Computed values

compound; system; method; mean Cu-N nearest-neighbour distance for bonds between added atoms and the substrate [angstrom]
fcc Cu(111) with one adsorbed N atom per cell; 89 Å² surface cell; DFT (r2SCAN); 1.82